Calculated properties

| Formula | Space group | System | Functional | Volume of the crystal at 1000 K, by ab initio dynamics [Å³ per atom] |
|---|---|---|---|---|
| CaCu2P2 | I4/mmm, no. 139 | temperature: 1000, phases: crystal | r2SCAN+rVV10 | 16.36 |
| Ti2InN MAX phase | - | temperature: 1000, phases: crystal | DFT-r2SCAN | 14.79 |
| Ba3Ga2N4 | Pnna | temperature: 1000, phases: crystal | DFT-r2SCAN | 18.97 |